Calculated properties

formula & case & method & remark & ΔE$_{FS}$ vs. neutral site + H$_2$(g) [eV] \\
\hline
a regular Zn-O bond near the interface of amorphous HfO2 on amorphous InGa3Zn2O8 & 0.3 Å into the amorphous HfO2 from interface 1, total charge 0, reaction: Zn-O + H2 → Zn-H + H-O & HSE06 & one path at one site in one model; the bonds that change differ from those named; an end point may not be fully relaxed; may include a change elsewhere in the stack; the end differs between HSE06 and r2SCAN; not checked against measurements & 0.46 \\
an O vacancy near the interface of amorphous HfO2 on amorphous InGaZnO4 & 1.1 Å into the amorphous HfO2 from interface 1, total charge 0, reaction: the O vacancy + H2 → 2 H on its cations & RPBE & one path at one site in one model; may include a change elsewhere in the stack; not checked against measurements & -0.72 \\
a-HfO$_2$/a-Al$_2$O$_3$ interface with a nearby oxygen vacancy & 0.1 Å into the amorphous Al2O3 from interface 1, total charge 0, reaction: the O vacancy + H2 → 2 H on its cations & RPBE & one path at one site in one model; may include a change elsewhere in the stack; not checked against measurements & -1.11 \\
a-HfO$_2$/a-In$_2$O$_3$ interface with a nearby oxygen vacancy & 6.5 Å into the amorphous In2O3 from interface 1, total charge 0, reaction: the O vacancy + H2 → 2 H on its cations & r2SCAN & one path at one site in one model; not checked against measurements & 0.47 \\
a-HfO$_2$/a-SiO$_2$ interface with a nearby oxygen vacancy & 2.0 Å into the amorphous HfO2 from interface 1, total charge 0, reaction: among the atoms of the O vacancy + H2, a step that breaks Hf-H, Hf-O, Hf-H, Hf-O, Hf-O and Hf-H and forms Hf-O, Hf-H, Hf-O, Hf-O, Hf-O, Hf-O, Hf-H, Hf-H and O-Si & r2SCAN+rVV10 & one path at one site in one model; may include a change elsewhere in the stack; not checked against measurements & -1.07 \\
an O vacancy near the interface of amorphous Al2O3 on amorphous InGa3Zn2O8 & 2.3 Å into the amorphous InGa3Zn2O8 from interface 2, total charge 0, reaction: the O vacancy + H2 → 2 H on its cations & r2SCAN & one path at one site in one model; not checked against measurements & -0.03 \\
O-vacancy defect near the interface between SiO$_2$ and Si(001) & 0.0 Å into the Si from interface 1, total charge 0, reaction: Si-Si + H2 → Si-H + H-Si & HISS & one path at one site in one model; the products have a lower arrangement; not checked against measurements & 0.61 \\
Al$_2$O$_3$/Al$_{0.25}$Ga$_{0.75}$N(0001) interface with a nearby oxygen vacancy & 0.8 Å into the amorphous Al2O3 from interface 1, the Ga face, (0001), of Al0.25Ga0.75N against Al2O3, total charge 0, reaction: the O vacancy + H2 → 2 H on its cations & RPBE & one path at one site in one model; an end point may not be fully relaxed; the path dips below its end; the products have a lower arrangement; not checked against measurements & 1.27 \\